{"formula": "AgCrTiS4", "sg": "P2", "case": "V_S^{0} center (next to 2 Ag, 1 Cr and 2 Ti), 28-atom supercell, elemental reference states", "xc": "HSE", "remark": "doubtful: it includes the strain energy of another functional's geometry", "formation energy [eV]": 2.1}
{"formula": "In3AlNP3", "sg": "Cm", "case": "Al_In^{0} center (site 2 of 6), 48-atom supercell, elemental reference states", "xc": "optPBE-vdW", "remark": "doubtful: it includes the strain energy of another functional's geometry", "formation energy [eV]": -1.5}
{"formula": "Sc4InBiN2", "sg": "P-6m2", "case": "V_Bi^{0} center, 32-atom supercell, elemental reference states", "xc": "GGA-PBEsol", "formation energy [eV]": 1.1}
{"formula": "NiCuIn3", "sg": "P3m1", "case": "V_In^{0} center (next to 3 Cu, 6 In and 2 Ni), 30-atom supercell, elemental reference states", "xc": "r²SCAN", "formation energy [eV]": 0.9}
{"formula": "NbSi4C5", "sg": "P3m1", "case": "neutral Si vacancy (site 4 of 4), 70-atom cell, from the pure elements", "xc": "optB88-vdW", "remark": "doubtful: it includes the strain energy of another functional's geometry", "formation energy [eV]": 7.0}
{"formula": "Hf3ZrC4", "sg": "Pm-3m", "case": "V_C^{0} center (next to 6 Hf), 64-atom supercell, elemental reference states", "xc": "GGA-PBEsol", "remark": "doubtful", "formation energy [eV]": 1.5}
{"formula": "Ti8AlC4", "sg": "I4/m", "case": "V_C^{0} center, 26-atom supercell, elemental reference states", "xc": "GGA-PBEsol", "formation energy [eV]": 2.8}
{"formula": "V6WGe", "sg": "Pm-3", "case": "Ge_V^{0} center, 32-atom supercell, elemental reference states", "xc": "PET-OMat-S (machine-learned potential)", "formation energy [eV]": 0.2}
{"formula": "Sr2Rh4CuSb3", "sg": "P-4m2", "case": "V_Sr^{0} center, 30-atom supercell, elemental reference states", "xc": "vdW-DF3-opt1", "remark": "doubtful: it includes the strain energy of another functional's geometry", "formation energy [eV]": 3.7}
{"formula": "I", "sg": "C2", "case": "V_I^{0} center (site 1 of 4), 24-atom supercell, elemental reference states", "xc": "PBE0", "remark": "doubtful: it includes the strain energy of another functional's geometry", "formation energy [eV]": 1.2}
{"formula": "In3GaSe4", "sg": "P1", "case": "V_Se^{0} center (site 2 of 8), 32-atom supercell, elemental reference states", "xc": "r²SCAN+D3(BJ)", "formation energy [eV]": 2.5}
{"formula": "YTe2", "sg": "P4/nmm", "case": "Te_Y^{0} center, 24-atom simulation cell, Y-rich chemical potentials", "xc": "GGA-PBEsol", "remark": "doubtful: the cell's symmetry or starting geometry may have kept it from a lower structure", "formation energy [eV]": 6.4}
{"formula": "Pb4Cd2SnTe7", "sg": "Cm", "case": "Cd_Pb^{0} center (site 2 of 4), 42-atom supercell, elemental reference states", "xc": "mBEEF", "remark": "doubtful: it includes the strain energy of another functional's geometry", "formation energy [eV]": 0.2}
{"formula": "AuAlS2", "sg": "P42/m", "case": "V_Au^{0} center, 32-atom supercell, elemental reference states", "xc": "r²SCAN", "formation energy [eV]": 1.4}
{"formula": "Cd8Se5Te3", "sg": "P3m1", "case": "neutral Se vacancy (site 5 of 5), 48-atom cell, from the pure elements", "xc": "PET-OMat-S (machine-learned potential)", "formation energy [eV]": 2.7}
{"formula": "Ni3Al", "sg": "P63/mmc", "case": "V_Al^{0} center, 24-atom simulation cell, Ni-rich chemical potentials", "xc": "GGA-PBEsol", "formation energy [eV]": 2.2}